{"compound": "(11-20)-oriented Sn5SeTe4 surface", "space_group": "R-3m, no. 166", "system": "thickness t = 8.8 Å", "method": "PBEsol", "surface energy [J/m²]": 0.3}
{"compound": "(0001)-oriented Au2Cu surface", "space_group": "P-3m1, no. 164", "system": "thickness t = 20.1 Å", "method": "EAM (force field)", "surface energy [J/m²]": 1.2}
{"compound": "(11-20)-oriented CdSnP2 surface", "space_group": "R3m, no. 160", "system": "thickness t = 6.3 Å", "method": "PBE", "surface energy [J/m²]": 0.5}
{"compound": "(100)-oriented Y2AlSi2 surface", "space_group": "Immm, no. 71", "system": "thickness t = 10.2 Å", "method": "PBEsol", "remark": "doubtful: it includes the strain energy of another functional's geometry", "surface energy [J/m²]": 1.6}